DFT results

Within r2SCAN+rVV10, the reaction SiHCl3(g) → SiHCl2* + Cl* (dissociative adsorption) at two top atoms that face each other across a trough (bare Si and bare Si) on otherwise H-covered Si(110) (1.25 nm² cell) is found to have an interatomic distance of the newly created Si-Si bond in the reaction product of 2.37 Å and an interatomic distance of the newly created Cl-Si bond in the reaction product of 2.09 Å.